Computed values

According to DFT (LDA), Ni₈Al [I4/mmm, #139] (remark: doubtful: it includes the strain energy of another functional's geometry) has a formation enthalpy of -0.19 eV atom⁻¹.